When HgGa2Te2 (space group R-3m, #166) is calculated with G0W0@r2SCAN, the theoretical Eg^QP (G₀W₀) is 1.16 eV.
We ran G0W0@r2SCAN on thortveitite-type indium pyrosilicate and found that its theoretical Eg^QP (G₀W₀) is 5.71 eV.